DFT results

gaseous W(PH3), name: (phosphine)tungsten by ωB97M-V//ωB97X-D3(BJ) (remark: a ground state's spin is unsure; the neutral has a lower form) => E_el(septet) − E_el(quintet) 0.17 eV
gaseous Mo(OH)⁻, quintet, anion of: hydroxomolybdenum by PBE0-D3(BJ)//ωB97X-D3(BJ) => E_el(septet) − E_el(quintet) 0.11 eV
gaseous Mo(CO), name: carbonylmolybdenum by B2GP-PLYP-D3(BJ)//ωB97X-D3(BJ) => E_el(septet) − E_el(quintet) 0.25 eV
gaseous Mn(allyl)2⁻, quintet, anion of: bis(allyl)manganese by ωB97M-V//ωB97X-D3(BJ) (remark: a ground state's spin is unsure) => E_el(septet) − E_el(quintet) 0.33 eV
gaseous W(PF3), name: (trifluorophosphine)tungsten by B2GP-PLYP-D3(BJ)//ωB97X-D3(BJ) (remark: a ground state's spin is unsure) => E_el(septet) − E_el(quintet) 0.15 eV
gaseous Mo(NMe2)⁻, quintet, anion of: (dimethylamido)molybdenum by r²SCAN-D4//ωB97X-D3(BJ) => E_el(septet) − E_el(quintet) 0.03 eV
gaseous Mn(CO)⁻, quintet, anion of: carbonylmanganese by ωB97M-V//ωB97X-D3(BJ) (remark: spin-contaminated) => E_el(septet) − E_el(quintet) 0.31 eV
gaseous WBr⁻, quintet, anion of: tungsten monobromide by PBE0-D3(BJ)//ωB97X-D3(BJ) (remark: a ground state's spin is unsure) => E_el(septet) − E_el(quintet) 0.00 eV
gaseous WI⁻, quintet, anion of: tungsten monoiodide by ωB97M-V//ωB97X-D3(BJ) (remark: a ground state's spin is unsure) => E_el(septet) − E_el(quintet) 0.21 eV